With PET-OMat-S (machine-learned potential), we obtain for a neutral Sn self-interstitial (Snᵢ) in K₅SnAs₃ [P2₁/c] (36-atom cell, from the pure elements) an E_form of 1.16 eV.
Calculations on Sb substituting for Te (site 2 of 3) in Cd4SeTe3 [P3m1] (8.33% Sb) with WC (remark: doubtful: the moment doesn't fit the electron count, so bands are partly filled on this k-mesh) yield a net magnetic moment of the simulation cell (spin only) of 0.555 μB and a largest atomic spin magnetic moment of 0.208 μB.
With DFT-PBEsol, we obtain for the TiTaRu₂(110) surface [P4/mmm] (6.5 Å film) a mean NN distance of 2.631 Å, a distance between the top and bottom atomic planes of the slab of 4.445 Å and a shortest interatomic contact of 2.583 Å.
With DFT-PBE, we obtain for the zinc-blende aluminum arsenide(110) surface (8.1 Å film) a mean NN distance of 2.458 Å, a distance between the top and bottom atomic planes of the slab of 6.572 Å and a shortest interatomic contact of 2.448 Å.